Computed values

a (110)-oriented monoclinic Ho2Nb3Si4 surface [P2_1/c] was studied in DFT-r2SCAN, where its work function equals 2.96 eV.
Within DFT-r2SCAN, a (32-51)-oriented rhombohedral Ag6InLi12 surface [R-3] is found to have a work function of 3.55 eV.
a (110)-oriented monoclinic Ca2GaPt2 surface [C2/c] was studied in DFT (LDA), where its work function equals 2.76 eV.
The (10-10) surface of Hf6CO [P-31c] was studied in DFT-r2SCAN, where its work function equals 3.27 eV.